Simulation summary

DFT-PBE run on willemite-II Si3N4 (I-43d), neutral Si-on-N antisite, 28-atom cell, Si-rich finished: formation enthalpy = 5.75 eV